We ran PET-OMat-S (machine-learned potential) on Ba3LaAg4 (P4/mmm) (remark: without LO-TO splitting) and found that its highest zone-center phonon frequency is 94 cm-1.

We ran rVV10 on V4TiSSe9 (P3m1) (remark: without LO-TO splitting) and found that its highest zone-center phonon frequency is 360 cm-1.

When ScGaMgO4 (R3m) is calculated with r2SCAN (remark: without LO-TO splitting), the highest zone-center phonon frequency is 685 cm-1.

We ran r2SCAN on HfPd2In (P4/mmm) (uniaxial strain ε = -1.5% along [100]) (remark: without LO-TO splitting) and found that its highest zone-center phonon frequency is 163 cm-1.

We ran PET-MAD-S 1.6 (machine-learned potential) on LaAgAsF (P4/nmm) (remark: without LO-TO splitting) and found that its highest zone-center phonon frequency is 256 cm-1.

When Rb2TiClBr5 (I4mm) is calculated with PET-OMAD-S (machine-learned potential) (remark: without LO-TO splitting), the highest zone-center phonon frequency is 319 cm-1.

When NpS (Fm-3m) (biaxially strained by +0.8% in the (001) plane) is calculated with SevenNet-0 (machine-learned potential) (remark: without LO-TO splitting), the highest zone-center phonon frequency is 210 cm-1.

When LaGa2 (P6/mmm) (-2% uniaxial strain along [1-100]) is calculated with HISS (remark: without LO-TO splitting), the highest zone-center phonon frequency is 268 cm-1.

When Co4Fe3Ni (P-4m2) is calculated with MEAM (force field) (remark: without LO-TO splitting), the highest zone-center phonon frequency is 289 cm-1.

We ran PBEsol on CsHSe (P21/m) (remark: without LO-TO splitting) and found that its highest zone-center phonon frequency is 2295 cm-1.

We ran HSE06 on Rb2LiInH6 (Fm-3m) (remark: without LO-TO splitting) and found that its highest zone-center phonon frequency is 1353 cm-1.

When W2MoSi2 (P4/mbm) is calculated with PBEsol (remark: without LO-TO splitting), the highest zone-center phonon frequency is 491 cm-1.

When CBr3F (Pnma) (at 4.5 GPa) is calculated with rVV10 (remark: without LO-TO splitting), the highest zone-center phonon frequency is 966 cm-1.

When Ca3HgO (Pm-3m) is calculated with LDA (remark: without LO-TO splitting), the highest zone-center phonon frequency is 303 cm-1.

When C6H6N2O2 (Pna21) (at 4 GPa) is calculated with HSE06+D3 (remark: without LO-TO splitting), the highest zone-center phonon frequency is 3486 cm-1.

When MnCo3Fe2Ni2 (P-4m2) is calculated with LDA (remark: not the ground state; doubtful; without LO-TO splitting), the highest zone-center phonon frequency is 281 cm-1.

We ran MACE-MPA-0 (machine-learned potential) on LuTiZr6 (P-6m2) (remark: without LO-TO splitting) and found that its highest zone-center phonon frequency is 133 cm-1.

We ran MACE-MPA-0 (machine-learned potential) on Zn3WN4 (I-42m) (remark: without LO-TO splitting) and found that its highest zone-center phonon frequency is 830 cm-1.

We ran WC on MgMnBr6 (P312) (remark: without LO-TO splitting) and found that its highest zone-center phonon frequency is 254 cm-1.

When Cr3Au7 (C2/m) is calculated with MACE-MPA-0 (machine-learned potential) (remark: not the ground state; without LO-TO splitting), the highest zone-center phonon frequency is 185 cm-1.

We ran PBEsol on BaIn2 (P6/mmm) (remark: without LO-TO splitting) and found that its highest zone-center phonon frequency is 144 cm-1.

We ran PET-OMat-S (machine-learned potential) on Ru3Ir2Co7 (P3m1) (remark: without LO-TO splitting) and found that its highest zone-center phonon frequency is 277 cm-1.

We ran PBEsol on Ag2CdSiSSe3 (Cm) (remark: without LO-TO splitting) and found that its highest zone-center phonon frequency is 463 cm-1.

When Ba4IrS6 (R-3c) is calculated with MACE-MPA-0 (machine-learned potential) (remark: without LO-TO splitting), the highest zone-center phonon frequency is 292 cm-1.

We ran SevenNet-0+D3(BJ) (machine-learned potential) on As3S3O2 (I4/mmm) (remark: without LO-TO splitting) and found that its highest zone-center phonon frequency is 500 cm-1.

We ran PET-OMAD-S+D3(BJ) (machine-learned potential) on Ga6Se5S (P3m1) (remark: without LO-TO splitting) and found that its highest zone-center phonon frequency is 327 cm-1.

We ran PBEsol on Mn4FeGe (Cmmm) (remark: doubtful; without LO-TO splitting) and found that its highest zone-center phonon frequency is 303 cm-1.

When In2SeS (P-3m1) is calculated with rev-vdW-DF2 (remark: without LO-TO splitting), the highest zone-center phonon frequency is 267 cm-1.

When MoCr4In (F-43m) is calculated with PBEsol (remark: without LO-TO splitting), the highest zone-center phonon frequency is 360 cm-1.

We ran EAM (force field) on Fe5Co2Pt (R3m) (remark: without LO-TO splitting) and found that its highest zone-center phonon frequency is 293 cm-1.

We ran r2SCAN+D3(BJ) on C3H9ISn (P2_1/m) (at a pressure of 1.5 GPa) (remark: without LO-TO splitting) and found that its highest zone-center phonon frequency is 3186 cm-1.

We ran PET-OMat-S (machine-learned potential) on VCo2 (Immm) (remark: without LO-TO splitting) and found that its highest zone-center phonon frequency is 249 cm-1.